Compound & Space group & Case & Functional & Remark & Result \\
\hline
Ca$_2$Zn$_4$Ga$_3$Si & P-4m2, no. 115 & neutral Zn vacancy (site 3 of 3), 30-atom host supercell & BEEF-vdW & - & density of states within about 0.4 eV of the Fermi level 0.309 states/eV per atom \\
Rh$_4$GaAl$_3$ & P4/mmm, no. 123 & - & r2SCAN meta-GGA & - & density of states within about 0.4 eV of the Fermi level 0.329 states/eV per atom \\
SrNiSi3 & I4mm & Al substituting for Si (5-fold site), 1 in 27 & OFR2 & - & density of states within about 0.4 eV of the Fermi level 0.331 states/eV per atom \\
ScPt7 & Fm-3m & Au substituting for Pt (next to 10 Pt and 2 Sc), 1 in 28 & optB88-vdW & - & density of states within about 0.4 eV of the Fermi level 0.938 states/eV per atom \\
Mn2Fe2Co3Ni9 & Pmm2 & Au substituting for Ni (site 7 of 9), 11.1% Au & DFT (PBEsol) & - & density of states within about 0.4 eV of the Fermi level 1.005 states/eV per atom; spin polarisation near the Fermi level -16.65 %; net spin moment of the cell 20.63 μB; largest spin moment on one atom 3.081 μB \\
ScAuGa & P-6m2, no. 187 & Hg substituting for Ga, substituted fraction x = 1/12 & r2SCAN meta-GGA & - & density of states within about 0.4 eV of the Fermi level 0.438 states/eV per atom \\
Ba2MgAu3Zn4 & P-4m2 & Mn substituting for Mg, 1 in 4 & optB88-vdW & - & density of states within about 0.4 eV of the Fermi level 0.522 states/eV per atom; spin polarisation near the Fermi level -7.70 %; net spin moment of the cell 3.808 μB; largest spin moment on one atom 4.084 μB \\
Mn$_2$PtCu & F222, no. 22 & - & vdW-DF & not the ground state & density of states within about 0.4 eV of the Fermi level 0.677 states/eV per atom; spin polarisation near the Fermi level -28.75 %; largest spin moment on one atom 3.687 μB \\
LiIrPb$_2$O$_6$ & R3, no. 146 & - & HSE06 hybrid DFT & - & density of states within about 0.4 eV of the Fermi level 0.305 states/eV per atom \\
Si8CGe7 & Pm & Ga substituting for Si (site 4 of 8), 12.5% Ga & r2SCAN meta-GGA & - & density of states within about 0.4 eV of the Fermi level 0.142 states/eV per atom \\
WPt$_3$ & P6$_3$/mmc, no. 194 & - & DFT-LDA & - & density of states within about 0.4 eV of the Fermi level 0.639 states/eV per atom \\
Hf$_2$AlSi$_2$ & Immm, no. 71 & - & optB88-vdW & - & density of states within about 0.4 eV of the Fermi level 0.412 states/eV per atom \\
Rh$_2$Pd & P-3m1, no. 164 & - & r2SCAN meta-GGA & - & density of states within about 0.4 eV of the Fermi level 1.535 states/eV per atom \\
Sc3SiTe2 & C2/m & Sn substituting for Si, 1 in 6 & HSE12s & - & density of states within about 0.4 eV of the Fermi level 0.326 states/eV per atom \\
ZrGaAl & Pnma, no. 62 & neutral Zr antisite on the Ga site, 24-atom host supercell & r2SCAN meta-GGA & - & density of states within about 0.4 eV of the Fermi level 0.416 states/eV per atom \\
TaIr & Pmma & - & HSEsol & - & density of states within about 0.4 eV of the Fermi level 0.600 states/eV per atom \\
La$_8$Sb$_5$Te & I-4, no. 82 & Mo substituting for Sb (site 2 of 2), substituted fraction x = 1/10 & r2SCAN+SOC & - & density of states within about 0.4 eV of the Fermi level 0.827 states/eV per atom \\
beta-NiAl & - & W substituting for Al, substituted fraction x = 1/16 & r2SCAN meta-GGA & - & density of states within about 0.4 eV of the Fermi level 0.505 states/eV per atom \\
Sr2RuGaN & P4/mmm & neutral N vacancy, 30-atom cell & r2SCAN meta-GGA & - & density of states within about 0.4 eV of the Fermi level 0.570 states/eV per atom \\
Pt$_6$PdAl & P4/mmm, no. 123 & - & HSE06 hybrid DFT & - & density of states within about 0.4 eV of the Fermi level 0.685 states/eV per atom \\
Ge$_6$C & R3m, no. 160 & neutral C interstitial, 42-atom host supercell & r2SCAN meta-GGA & - & density of states within about 0.4 eV of the Fermi level 0.070 states/eV per atom \\
Co$_4$NiCu & P3m1, no. 156 & Fe substituting for Co (site 4 of 8), doped with 12.5% iron & DFT (PBEsol) & - & density of states within about 0.4 eV of the Fermi level 0.985 states/eV per atom; spin polarisation near the Fermi level -49.22 %; net spin moment of the cell 14.74 μB; largest spin moment on one atom 2.135 μB \\
Ti$_4$NbNi$_3$Ge$_4$ & Pm, no. 6 & neutral Ni vacancy (3-fold site), 24-atom host supercell & HSE06 hybrid DFT & - & density of states within about 0.4 eV of the Fermi level 0.485 states/eV per atom \\
Sr$_2$Cu$_3$Ga$_4$Ge & P-4m2, no. 115 & Sn substituting for Ge, substituted fraction x = 1/4 & HSE06 hybrid DFT & - & density of states within about 0.4 eV of the Fermi level 0.330 states/eV per atom \\
MgGa$_5$O$_8$ & F-43m, no. 216 & - & DFT-LDA & - & density of states within about 0.4 eV of the Fermi level 0.085 states/eV per atom \\
Ta2W2VC5 & I4/mmm & neutral W vacancy, 50-atom cell & DFT (PBEsol) & - & density of states within about 0.4 eV of the Fermi level 0.419 states/eV per atom; spin polarisation near the Fermi level 1.37 %; net spin moment of the cell 0.406 μB; largest spin moment on one atom 0.260 μB \\
Ta$_2$AlC MAX phase & P6$_3$/mmc, no. 194 & Ni substituting for Al, substituted fraction x = 1/8 & MS1 & - & density of states within about 0.4 eV of the Fermi level 0.374 states/eV per atom \\
Co7Ga & Fm-3m & Pb substituting for Ga, 1 in 4 & r2SCAN meta-GGA & - & density of states within about 0.4 eV of the Fermi level 0.772 states/eV per atom; spin polarisation near the Fermi level -61.85 %; net spin moment of the cell 47.68 μB; largest spin moment on one atom 1.918 μB \\
Ta$_4$C$_5$ & I4/m, no. 87 & - & DFT (PBEsol) & - & density of states within about 0.4 eV of the Fermi level 0.370 states/eV per atom \\
ScTe & P6$_3$/mmc, no. 194 & Na substituting for Sc, substituted fraction x = 1/16 & DFT (PBEsol) & - & density of states within about 0.4 eV of the Fermi level 0.573 states/eV per atom \\
ZrTaSi & P4/nmm, no. 129 & - & r2SCAN meta-GGA & - & density of states within about 0.4 eV of the Fermi level 0.408 states/eV per atom \\
D03 Fe$_3$Ge & - & Ga substituting for Ge, substituted fraction x = 1/8 & r2SCAN+rVV10 & - & density of states within about 0.4 eV of the Fermi level 0.780 states/eV per atom; spin polarisation near the Fermi level -50.78 %; net spin moment of the cell 56.56 μB; largest spin moment on one atom 2.682 μB \\